Computed values

SiI3CH3 on a C54 TiSi2(131) surface terminated by both Si and Ti atoms (indexed with a < b < c) was studied in detailed balance with unit sticking on optB88-vdW//rev-vdW-DF2 (remark: the same calculation in rev-vdW-DF2 missed its lab check on binding energies; an adsorbate has partly split; some starts fell apart, so it may be short-lived), where its lg(k_des/s⁻¹) at T = 200 °C equals -11.7, its lg(k_des/s⁻¹) at T = 300 °C equals -6.9 and its lg(k_des/s⁻¹) at T = 400 °C equals -3.5.
A complex of substitutional C on the O site and substitutional F on the O site (CO–FO) in α-quartz SiO2 [P3_221] (total magnetization (μB): 1 for q = 0, 0 for q = -1) was studied in HISS (remark: such barriers missed their lab check, and real ones can be far lower), where its classical electron capture barrier at charge 0 from the configuration coordinate diagram equals 1.23 eV and its nonradiative electron capture barrier in the Marcus approximation, charge state 0 before capture equals 1.23 eV.
diffusion of the interstitial H along the Σ11 (113)[1-10] symmetric tilt grain boundary in fluorite CoSi2 was studied in RPBE (remark: not checked against measurements), where its defect segregation energy, E_seg, from the CoSi2 bulk to the boundary (negative for attraction) equals -0.49 eV.
Within harmonic transition-state theory on r2SCAN+rVV10//rev-vdW-DF2, the splitting of surface-bound H2O2 into 2 surface-bound OH fragments on the (111) face of rhodium already carrying 9.9 CO per square nanometer (A = 1.01 nm²) (remark: the same calculation in rev-vdW-DF2 missed its lab check on clean surfaces' barriers; the slab's lower magnetic state isn't used) is found to have a log10 kf(200 °C) in s⁻¹ of 11.4, a log10 kf(300 °C) in s⁻¹ of 11.5, a log10 kf(400 °C) in s⁻¹ of 11.7 and a log10 of the reverse reaction rate per site in s⁻¹ at unit coverages and 300 °C of -11.7.